Computed values

Calculations on the reaction CH3C(C)CH3* → CH3C(C)CH2* + H* on Ru(10-15) with harmonic transition-state theory on RPBE//rev-vdW-DF2 yield a log10 of the forward rate constant in s⁻¹ (200 °C) of 12.7, a log10 of the forward rate constant in s⁻¹ (300 °C) of 12.8, a log10 of the forward rate constant in s⁻¹ (400 °C) of 12.8 and a log10 of the backward rate constant in s⁻¹ (300 °C, per site at unit coverages) of 6.6.
With harmonic transition-state theory on rev-vdW-DF2, we obtain for the reaction AlHI2* → AlHI* + I* on Mo(110) (remark: this method missed its lab check on barriers; a bond is so stretched that an adsorbate may be little more than its pieces) a log10 of the forward rate constant in s⁻¹ (200 °C) of 10.5, a log10 of the forward rate constant in s⁻¹ (300 °C) of 10.8 and a log10 of the forward rate constant in s⁻¹ (400 °C) of 11.0.